DFT results

crystal; space group; system; theory; remark; result
4H-SiC; P63mc; interstitial Cr; r²SCAN; a lower state may be missing; on-site magnetic moment of Cr in the +1 charge state, integrated over the PAW sphere 0.78 Bohr magnetons
alpha-N4Si3; P31c, No. 159; Cr_{i}; r²SCAN; a lower state may be missing; "on-site magnetic moment of Cr in the +2 charge state, integrated over the PAW sphere 3.38 Bohr magnetons; on-site magnetic moment of Cr in the +1 charge state, integrated over the PAW sphere 3.90 Bohr magnetons; on-site magnetic moment of Cr in the -1 charge state, integrated over the PAW sphere 3.73 Bohr magnetons; on-site magnetic moment of Cr in the -3 charge state, integrated over the PAW sphere 2.67 Bohr magnetons"